r²SCAN+rVV10 predicts that Na₂AgGdBr₆ (R3̄, #148) has a bulk modulus of 21 GPa.

r2SCAN gives HfMoMn (Imma, #74) a bulk modulus of 164 GPa.

r2SCAN gives CuSi₃₅C₃₆ (P3m1, #156) a bulk modulus of 224 GPa.

r2SCAN predicts that Ru₂TaIn (P4/mmm, #123) has a bulk modulus of 222 GPa.